First-principles data

PBEsol on r2SCAN geometries gives Ag migration by the vacancy mechanism in RuAl (space group Pm-3m) (on Ru's site, paired with a vacancy of Ru) (remark: the same calculation in r2SCAN missed its lab check; an upper bound) an Ea for diffusion at constant cv of 2.31 eV.